Calculated properties

Ge2Si3C3 (space group Pm) by HSE06 hybrid DFT => DOS within ~0.4 eV of EF 0.153 states/eV per atom
Ni5Fe3 (space group Cmmm) by DFT (PBEsol) => DOS within ~0.4 eV of EF 0.870 states/eV per atom, spin polarization near the Fermi level -48.33 %, polycrystalline shear modulus in the Voigt-Reuss-Hill approximation 105.4 GPa, Young's modulus (Voigt–Reuss–Hill average) 272.9 GPa, highest Gamma-point phonon wavenumber of the calculated cell 297.1 1/cm, highest spin moment of any atom 2.733 μ_B
ZrHf2Al4C6 (space group R-3m), neutral Zr-on-Hf antisite defect (Zr(Hf)), 52-atom cell by HISS (remark: doubtful) => DOS within ~0.4 eV of EF 0.088 states/eV per atom
ordered TiP0.5Sb0.5 (space group P63/mmc), Ge substitutional on Sb (Ge(Sb)), 1 in 8 by r2SCAN meta-GGA => DOS within ~0.4 eV of EF 0.493 states/eV per atom
Y8As3Te4S (space group R-3m) by LAK => DOS within ~0.4 eV of EF 0.362 states/eV per atom
breathing pyrochlore Cr4GaCuS8, neutral Cr vacancy (V(Cr)), 28-atom cell by DFT (PBEsol) (remark: not the ground state) => DOS within ~0.4 eV of EF 0.332 states/eV per atom, spin polarization near the Fermi level 80.60 %, total magnetic moment per cell 17.94 μ_B, highest spin moment of any atom 2.669 μ_B
Pd2RuTa (space group P4/mmm), Nb substitutional on Ta (Nb(Ta)), 1 in 8 by optB88-vdW => DOS within ~0.4 eV of EF 0.679 states/eV per atom
Sc3Pd12Al (space group P4/mmm), neutral B interstitial, 32-atom cell by SOGGA => DOS within ~0.4 eV of EF 0.502 states/eV per atom
HfZrV4 (space group F-43m), Ti substituting for Hf, 1 in 4 by optB88-vdW => DOS within ~0.4 eV of EF 1.893 states/eV per atom
CrPt6Ga (space group P4/mmm), Zn substituting for Ga, 1 in 4 by DFT (PBEsol) => DOS within ~0.4 eV of EF 0.920 states/eV per atom, spin polarization near the Fermi level 43.35 %, total magnetic moment per cell 9.205 μ_B, highest spin moment of any atom 2.512 μ_B
CuSr2Ba (space group R3m), Ca substitutional on Sr (Ca(Sr)) (site 2 of 2), 1 in 14 by HSE06 hybrid DFT => DOS within ~0.4 eV of EF 0.886 states/eV per atom
Zr4C3Si (space group P63/mmc), neutral interstitial H (H(i)), 64-atom cell by HISS (remark: doubtful) => DOS within ~0.4 eV of EF 0.169 states/eV per atom
Sn4S6SeTe (space group P3m1), Al substitutional on Sn (Al(Sn)) (site 4 of 4), 1 in 16 by OFR2 => DOS within ~0.4 eV of EF 0.246 states/eV per atom
Ag3ScIn2 (space group P4/mmm) by HSE06 hybrid DFT => DOS within ~0.4 eV of EF 0.339 states/eV per atom
AlCoFe7Nb3 (space group P3m1), neutral Fe vacancy (V(Fe)) (next to 1 Co and 5 Fe), 36-atom cell by r2SCAN+rVV10 (remark: not the ground state) => DOS within ~0.4 eV of EF 0.802 states/eV per atom, spin polarization near the Fermi level 13.06 %, total magnetic moment per cell 45.88 μ_B, highest spin moment of any atom 2.615 μ_B
Sn2TaHfS8 (space group C2/m), Bi substitutional on Sn (Bi(Sn)), 1 in 4 by rVV10 => DOS within ~0.4 eV of EF 0.327 states/eV per atom
Sc3CAs (space group Cmcm), neutral As interstitial, 30-atom cell by r2SCAN meta-GGA => DOS within ~0.4 eV of EF 0.598 states/eV per atom
Sn5Te7 (space group P-3m1), P substitutional on Te (P(Te)) (site 1 of 4), 1 in 21 by HSE12s => DOS within ~0.4 eV of EF 0.383 states/eV per atom
Al6Ru5 (space group C2/m), neutral Ru interstitial (Ru(i)), 33-atom cell by r2SCAN+D3(BJ)-ATM => DOS within ~0.4 eV of EF 0.683 states/eV per atom
W4V2CN5 (space group P3m1), S substitutional on N (S(N)) (site 5 of 5), 5% S by HSE06 hybrid DFT (remark: doubtful: the cells may differ in a second way, such as a distortion that only some of them made, so their differences needn't come from the stated change) => DOS within ~0.4 eV of EF 0.159 states/eV per atom
Li2IrMg (space group Fmmm) by DFT-LDA => DOS within ~0.4 eV of EF 0.431 states/eV per atom
L12 Pd3Ti, Au substitutional on Ti (Au(Ti)), 1 in 8 by DFT (PBEsol) (remark: doubtful) => DOS within ~0.4 eV of EF 0.446 states/eV per atom
ordered In1.5Ga1.5S4 (space group Imm2) by r2SCAN+SOC => DOS within ~0.4 eV of EF 0.271 states/eV per atom
Cu2Sb2Se5, sheet by HSE06 hybrid DFT => DOS within ~0.4 eV of EF 0.447 states/eV per atom